Simulation summary

## TlIO₃ in R3m, neutral iodine antisite on the thallium site, supercell of 45 atoms
r²SCAN results
remark: doubtful
largest spin moment on one atom: 1.225 μB

## Zn3V2O8 in Cmce, Re substituting for V, 1 in 4
r²SCAN results
remark: doubtful
largest spin moment on one atom: 0.874 μB